Calculations on the recoil ejection of N from the surface of initially clean Cu(111) surface with N at a coverage of 4.6 × 10¹⁴ cm⁻² (0.66 nm² slab at 0 K, N launched along the outward normal from 0.03 Å below the top atom, 4 bonds to substrate Cu) with DFT (r2SCAN) yield a mean length of its N-Cu bonds to the surface before the kick of 1.87 Å, a net Bader charge of the kicked nitrogen atom prior to recoil of -1.05 e and a mean partial charge from Bader analysis on the copper attached to it before momentum transfer of 0.36 e.